First-principles data

r2SCAN+rVV10 predicts that a (010)-oriented surface of orthorhombic ReAsSe (Pmn21, no. 31) has a surface energy of 1.33 J/m².
DFT-r2SCAN predicts that a (110)-oriented surface of monoclinic CsTlZnSiTe4 (C2/c, no. 15) has a surface energy of 0.14 J/m².
DFT-r2SCAN predicts that a (101)-oriented surface of orthorhombic Na2Mg2Al(PO4)3 (Iba2, no. 45) has a surface energy of 1.16 J/m².
DFT-r2SCAN gives the (311) surface of ScVCoB6 (Pbam) (no spin) a surface energy of 2.43 J/m².
DFT-r2SCAN predicts that a (0001)-oriented surface of hexagonal Mg2HfB6 (P6/mmm, no. 191) has a surface energy of 1.84 J/m².
DFT-r2SCAN gives a (001)-oriented surface of monoclinic Ba2SrCa2Ge2N6 (C2/c, no. 15) a surface energy of 0.91 J/m².
DFT-r2SCAN gives the (10-14) surface of ScTaC2 (R-3m) a surface energy of 1.62 J/m².
r2SCAN+rVV10 predicts that a (021)-oriented surface of monoclinic gallium(III) telluride (Cc, no. 9) has a surface energy of 0.49 J/m².
DFT-r2SCAN gives a (111)-oriented surface of cubic Rb2PbUO6 (Fm-3m, no. 225) a surface energy of 0.95 J/m².
DFT-r2SCAN gives a (0001)-oriented surface of trigonal KAu8Ga14 (P-3m1, no. 164) a surface energy of 0.44 J/m².
DFT-r2SCAN gives a (111)-oriented surface of orthorhombic HfTaZnGa4Ge (Pmm2, no. 25) a surface energy of 1.48 J/m².
DFT-r2SCAN predicts that a (10-12)-oriented surface of trigonal CoMn2N3 (P-3m1, no. 164) has a surface energy of 0.89 J/m².
DFT-r2SCAN predicts that a (10-11)-oriented surface of trigonal Hf3MoAl2 (P-3m1, no. 164) has a surface energy of 2.40 J/m².
DFT-r2SCAN predicts that a (101)-oriented surface of defect chalcopyrite manganese thiogallate (remark: may be polar) has a surface energy of 0.62 J/m².
r2SCAN+rVV10 gives a (31-42)-oriented surface of rhombohedral Tl3AsS3 (R3m, no. 160) a surface energy of 0.35 J/m².
DFT-r2SCAN gives the (211) surface of GaSn7 (P-43m) a surface energy of 0.66 J/m².
DFT-r2SCAN predicts that a (21-31)-oriented surface of hexagonal Rh3AlBi2 (P-62m, no. 189) has a surface energy of 0.78 J/m².
DFT-r2SCAN predicts that a (101)-oriented surface of monoclinic Cs3Sc(BO3)2 (P21, no. 4) has a surface energy of 0.27 J/m².
r2SCAN+U predicts that a (001)-oriented surface of monoclinic FePt2SbO8 (P2, no. 3) (remark: may be polar) has a surface energy of 1.78 J/m².
DFT-r2SCAN predicts that a (100)-oriented surface of cubic zirconium(IV) nitride (Fd-3m, no. 227) has a surface energy of 1.21 J/m².
DFT-r2SCAN predicts that a (110)-oriented surface of monoclinic Cs4Hg3ZnGa4Te12 (C2/c, no. 15) has a surface energy of 0.21 J/m².
DFT-r2SCAN predicts that a (131)-oriented surface of orthorhombic LaThGe2MoN7 (Cmm2, no. 35) (remark: may be polar) has a surface energy of 1.34 J/m².
DFT-r2SCAN gives the (0001) surface of CdPtS3 (R-3) a surface energy of 0.10 J/m².
DFT-r2SCAN predicts that a (21-30)-oriented surface of hexagonal BeW3O7 (P63, no. 173) has a surface energy of 1.85 J/m².